Computed values

NiZn3 (space group Pm-3m) was studied in r2SCAN, where its interband contribution to ε_2 at 0.5 eV equals 27, its interband contribution to ε_2 at 0.75 eV equals 6.8, its interband contribution to ε_2 at 1 eV equals 3.1, its interband contribution to ε_2 at 1.25 eV equals 2.7, its interband contribution to ε_2 at 1.5 eV equals 4.0 and its interband contribution to ε_2 at 2 eV equals 13.
Within r2SCAN+rVV10, Cs2RbGe2Br7 (space group C2/m) is found to have an E(VB) − E(VB−1) of 0.38 eV.
Within r2SCAN+rVV10, AuGaBi3 (space group Ima2) is found to have an E_form of 0.0 eV/atom.
Within r2SCAN+U+rVV10, SrMnSn2Br8 (space group P2/m) is found to have an E_form of -1.3 eV/atom.
Within r2SCAN, RbEr(SeO3)Cl2 (space group P21/c) is found to have an elastic tensor component C46 of -2.8 GPa.
MgInAlO4 (space group P4122) was studied in r2SCAN, where its O 2p PDOS per atom integrated over occupied states equals 5.2 and its oxygen 2p band centre (filled states only, valence band top at zero) equals -1.90 eV.
LiGaV4O8 (space group I-4) was studied in r2SCAN+U, where its electron effective mass in the ab plane equals 14 m_e and its electron effective mass along [001] equals 12 m_e.
LaIr2Al9 (space group I41/amd) was studied in r2SCAN, where its K_0 equals 122 GPa.
Within r2SCAN, Ca4Ag2In (space group P63/mmc) is found to have a theoretical band-gap energy of 0.0 eV.
K2YbNb6Cl18 (space group R-3) was studied in r2SCAN, where its P(E_F) equals -87 %.
RbLaZnSe3 (space group Cmcm) was studied in r2SCAN+rVV10, where its shortest Zn–Se distance equals 2.43 Å, its shortest La–Se distance equals 2.99 Å and its shortest Rb–Se distance equals 3.46 Å.
RbCrCl3 (space group C2/c) was studied in r2SCAN+U+rVV10, where its elastic tensor component C11 equals 37.0 GPa, its elastic tensor component C12 equals 12.5 GPa, its elastic tensor component C13 equals 10.0 GPa, its elastic tensor component C22 equals 39.5 GPa, its elastic tensor component C23 equals 9.4 GPa and its elastic tensor component C33 equals 43.2 GPa.